Q: What does DFT (LDA) give for LiGeN in P63mc?
A: The computed smallest direct gap is 2.425 eV.

Task: estimate the revM06 result for Mg2Cd3S3Te2 in R3m.
Answer: computed bandgap 2.36 eV